Calculated properties

Crystal & Case & Functional & Density of states within about 0.2 eV of the Fermi level [states/eV per atom] & Spin polarisation near the Fermi level [%] & Largest spin moment on one atom [μB] \\
\hline
Fe & (0001)-oriented slab, thickness ~8 Å, Ag replacing the outermost Fe atoms & MS0 & 0.677 & -46.37 & 2.494 \\